Computed values

| Compound | Method | Formation energy [eV/atom] |
|---|---|---|
| Mo<sub>2</sub>GaC MAX phase | PBEsol | -0.2 |